Simulation summary

crystal; space group; case; method; remark; result
gas-phase reaction MoCl5 + Si(OH)(NH2)3 → Mo(OSi(NH2)3)Cl4 + HCl; -; "second reactant: a molecular model of a silanol on nitride; surface modeled: silicon nitride"; transition-state theory with Eckart tunneling on ωB97M-V//ωB97X-D3(BJ); "not checked against measurements; another of the model's groups binds in the highest saddle, which may lie too low; overstated, as the saddle lies below the reactants"; "log10 of the per-collision reaction probability at 100 °C in the high-pressure limit -2.4; log10 of the per-collision reaction probability at 200 °C in the high-pressure limit -3.5; log10 of the per-collision reaction probability at 300 °C in the high-pressure limit -4.3; log10 of the per-collision reaction probability at 400 °C in the high-pressure limit -4.7"
the reaction IrCp(CO)2* → Ir(CO)2* + (Cp)* on Ir(111) precovered with 1.9 (Cp) per nm²; -; 1.61 nm² cell; rev-vdW-DF2; "this method missed its lab check on clean surfaces' barriers; an adsorbate's ring lies on the surface, and has nearly left its metal; the layer has a lower arrangement that the search missed"; activation barrier relative to the adsorbed reactant 0.60 eV
NiSi2; Fm-3m; Zn migration by the vacancy mechanism, on Si's site, paired with a vacancy of Si, rich limits set by the pure elements or spontaneous vacancies, ignoring other compounds; RPBE on r2SCAN geometries; "the same calculation in r2SCAN missed its lab check; an upper bound; diffusion in real samples may be far faster"; "diffusion activation energy at the equilibrium vacancy concentration under Ni-rich conditions 1.52 eV; diffusion activation energy at the equilibrium vacancy concentration under Si-rich conditions 1.99 eV"
reaction of H3PO4 with SiF3–NHBH2 (model compound for SiBN) that cleaves the Si–N linkage in aqueous solution; -; 3 additional explicit H₂O, etchant at 1 mol L⁻¹, associative reaction path; PBE0-D3(BJ)/SMD//B3LYP-D4; this method missed its lab check; "reactant-complex free energy at 25 °C, referenced to the free reactants 26.7 kJ/mol; ΔG_TS1 relative to the sum of the isolated reactants (Si–O bond making, T = 25 °C) 31.9 kJ/mol; free energy of intermediate 1 (adduct) at 25 °C with respect to the separated reactants 9.8 kJ/mol; ΔG of TS2 vs. separated reactants (H transfer, 25 °C) 56.3 kJ/mol; ΔG(IM2) relative to isolated reactants (adduct, T = 25 °C) 31.7 kJ/mol; free energy of the product complex with respect to the isolated reactants at 25 °C -22.3 kJ/mol"
OH adlayer on Al-terminated D0₂₃ ZrAl3(110); -; cell cross-section 1.47 nm^2; RPBE//rev-vdW-DF2; "not checked against measurements; the surface itself rearranges; at best metastable in rev-vdW-DF2; lies above a mixture of thinner and denser layers in rev-vdW-DF2; may be far too high, as forms that rebuild the surface were set aside"; average formation energy per adsorbate at a coverage of 18.4 nm⁻², relative to gas-phase H2O and H2 -0.77 eV
amorphous In-Ga-Zn oxide (In:Ga:Zn = 2:1:2); -; "O atom (of a hydroxyl; neighbours Zn at 2.02 Å (which has 5 O), In at 2.33 Å (5 O), In at 2.33 Å (5 O); H at 0.991 Å; 0.99 Å from the defect) at interstitial H (charge -1; as a hydroxyl; nearest metals Zn at 2.5 Å, In at 2.7 Å, In at 2.8 Å, In at 3.0 Å and Zn at 3.1 Å)"; LAK on r2SCAN geometries; "such values missed their lab check; a learned potential made the glass; metals trap two of the electrons, and in HSE06 such forms are almost never as stable as charge +1; includes a lasting rearrangement of the glass"; "¹⁷O quadrupolar coupling constant C_Q -5.11 MHz; EFG asymmetry parameter η 0.44"
Re; P63/mmc; interstitial fluorine atom (F_i), lowest-energy site, F coordinated by 4 Re; r2SCAN; -; "QTAIM atomic charge q(F) -0.76 e; F Bader volume 6.9 Å^3"
F on O's site in amorphous In-Ga-Zn oxide (In:Ga:Zn = 1:1:2); -; at an O site originally bonded to Ga at 1.82 Å, Zn at 1.96 Å, Zn at 1.97 Å; HISS; "a learned potential made the glass; not checked against measurements; one site in one model; includes a lasting rearrangement of the glass"; E_CBM - E(+/-) -0.70 eV
zinc blende GaSb; -; tantalum-for-gallium substitution (Ta_Ga), neutral defect with 2 unpaired electrons; PBEsol; "the host's gap nearly or wholly closes in this functional; sensitive to a small gap between the defect's levels"; diagonal element of the isotropic on-site force-constant matrix of Ta 13.2 eV/Å²
hafnium nitride (HfN); Fm-3m; migration of the antimony interstitial; r2SCAN; -; "Bader atomic charge of antimony in the transition-state configuration -0.25 e; Sb magnetic moment at the saddle point 0 Bohr magnetons; saddle-point relaxation volume 39.1 Å^3; minimum Sb-N distance at the transition state 2.07 Å; minimum Sb-Hf distance at the transition state 2.39 Å"
an extra O atom in amorphous Zr41Si11N48; -; in one cell, at the highest saddle of the easiest endless path, with nearby atoms Zr 2.04, Zr 2.06, Si 2.36 Å away, without zero-point energy; r2SCAN; "not checked against measurements; a most stable site has a host atom moved to another place, and a lower one may have been missed; for H in metallic glasses such barriers are mostly above the measured ones; a learned potential made the glass"; diffusivity activation energy (E_a) 2.31 eV
wurtzite GaN; -; calcium-for-gallium substitution next to a beryllium-for-gallium substitution (Ca_Ga–Be_Ga), charge -1, spin 1/2, about C1 symmetry, nucleus: Ga with 4 N at 1.91 to 1.98 Å, 1.98 Å from the atom with the most spin; HSE06; the isotropic part lacks core polarization; "Fermi contact term for ⁶⁹Ga -84.9 MHz; b(⁶⁹Ga) (axial hf term, A∥ = a + 2b) -2.61 MHz"
Aurivillius-phase SrBi2Ta2O9; Cmc21; arsenic-for-oxygen substitution (As_O), substitution at the 8b Wyckoff site, 1-fold coordinated by tantalum, mean distance 1.89 Å, chemical potentials set to those of the pure elements; r2SCAN with HSE06 band edges; "an unsure finite-size correction; not checked against measurements"; "defect formation enthalpy with the Fermi energy at midgap 0.20 eV; defect charge state q (E_F at midgap) 7 e"
first transition state of silicon etching in water, modelled as hydrolysis of the Si-Si bond of the cluster SiH(SiH3)2-SiH3; -; "6 further explicit waters, in pure water, associative path; at this point: Si-O forms and 2 H transfers"; ωB97M-V/SMD//B3LYP-D4; -; "Si-Si WBO (bond to leaving group) 0.97; IAO partial charge of the central Si 0.23 e; IAO charge on the leaving Si 0.37 e; Wiberg index for the partially formed Si-O bond 0.32"
HfO2:La (Pca2₁, 6.25% cation-site substitution, 1.56% of O sites vacant for charge balance); -; film constrained in plane to the (001) net of the polar phase, biaxially strained by -3%, own lowest-energy orientation, alloy modeled by one Hf30La2O63 SQS; r2SCAN+rVV10; not checked against measurements; calculated E_g (counting any defect levels) 4.08 eV
reaction AlCpI2* → AlCpI* + I* on Al-terminated Ni2Al3(10-11); -; -; r2SCAN+rVV10//rev-vdW-DF2; "this method puts whole depositions too far uphill; an adsorbate's ring lies on the surface, and has nearly left its metal"; reaction energy for separately adsorbed reactants and products -0.32 eV
reaction Co(acac)3* → Co(CH3C(O)CHC(CH2)O)(acac)2* + H* on Co/Si-terminated CoSi(100) precovered with 1.9 N(CH3)2 per nm²; -; 1.56 nm² cell, acac: acetylacetonate; rev-vdW-DF2; "this method missed its lab check on clean surfaces' barriers; any barrier to entering the layer is left out"; E_TS relative to the gas-phase reactant -0.60 eV
2H-WS2; -; carbon-for-sulfur substitution (C_S), 2H polytype, at the measured lattice, charge -2, C3v symmetry, local vibrational mode: the highest of 3, 2-fold degenerate; PBEsol; -; harm. freq. 639 1/cm
indium gallium oxide (amorphous, 1 In per 5 Ga); -; "Ga atom (bonded to 5 O; 3.00 Å from the defect) at an O vacancy holding two H (charge 0; as two H on metals; the missing O was bonded to 1 In and 2 Ga; nearest metals Ga at 2.0 Å, In at 2.0 Å, Ga at 2.4 Å, Ga at 3.0 Å and Ga at 3.2 Å)"; r2SCAN; "not checked against measurements; a learned potential made the glass; with the core hole its sign may differ"; "initial-state Ga 1s core-level binding energy shift relative to the Ga average in the defect-free film 0.30 eV; initial-state Ga 1s core-level binding energy shift relative to the same atom in the defect-free structure 0.09 eV"
gas-phase proton-transfer reaction RhF6 + HCOOH → Rh(HCOO)F5 + HF; -; -; r2SCAN-D4//ωB97X-D3(BJ); "the same calculation in ωB97M-V missed its lab check on transition metals' reaction enthalpies; a species has a lower, rearranged form"; 298 K reaction enthalpy -23.4 kJ/mol
a-Si:H with C_H = 10 at.% (simulation cell: H12Si108); -; reaction Si-Si + HBr → Si-Br + H-Si of one molecule with one Si-Si bond, at one reaction site screened for a low transition-state energy, with a 2.33 Å bond, first shell of attacked Si: 4 Si, of leaving Si: 4 Si at 89°, 111° and 134° from that bond; transition-state theory on r2SCAN+rVV10; "not checked against measurements; a learned potential made the glass; other bonds change too; the attacked bond doesn't fully break; no tunnelling or back reaction"; "common logarithm of the preexponential factor A in s⁻¹ (T = 25 °C, zero-point contribution included) 12.8; common logarithm of the rate constant in s⁻¹ at T = 400 °C, given a molecule neighboring the bond 10.1; common logarithm of the preexponential factor A in s⁻¹ (T = 400 °C, zero-point contribution included) 12.3; common logarithm of the rate constant in s⁻¹ at T = 900 °C, given a molecule neighboring the bond 10.9; common logarithm of the preexponential factor A in s⁻¹ (T = 900 °C, zero-point contribution included) 12.2"
(100) face of TiN with no adsorbed species; -; one impact of a neutral 5 eV H atom, incidence angle 0°, b = 1.08 Å from the topmost N and b = 1.12 Å from Ti 0.2 Å below the top, T_slab = 0 K, depth below the uppermost host atom, negative above; r2SCAN molecular dynamics; "the total energy wasn't well conserved; one trajectory, not a mean; leaves out the loss to the electrons, which may be larger"; "instantaneous projectile kinetic energy (t = 0.3 fs) 5.49 eV; instantaneous projectile kinetic energy (t = 2.2 fs) 5.84 eV; instantaneous projectile kinetic energy (t = 4.1 fs) 5.92 eV; instantaneous projectile kinetic energy (t = 6 fs) 4.20 eV; instantaneous projectile kinetic energy (t = 8.7 fs) 3.23 eV; instantaneous projectile kinetic energy (t = 11.2 fs) 2.92 eV"
α-cristobalite SiO2(101) with 4.9 Si-CH3 per nm²; -; etch step (*O)3Si(CH3) + HF(g) + NH3(g) → (*O)2SiF(CH3) + *OH + NH3(g) (HF breaking the Si-O back bond, with NH3 as the proton's relay), 1.63 nm² cell; HSE06-D3(BJ)//r2SCAN+rVV10; "not checked against measurements; a better way to the gas may need less"; desorption energy of the gas-phase product 0.18 eV
gas-phase ion-pair formation e⁻ + V(NMe2)4 → V(NMe2)3⁻ + NMe2⁺ (rearranged) + e⁻; -; -; r2SCAN-D4//ωB97X-D3(BJ); not checked against measurements; thermochemical onset at 0 K 8.63 eV